Computed values

With optB88-vdW, we obtain for AsAlN2 (P3m1) a lowest zone-center optical phonon frequency (negative if imaginary) of 97.91 cm-1.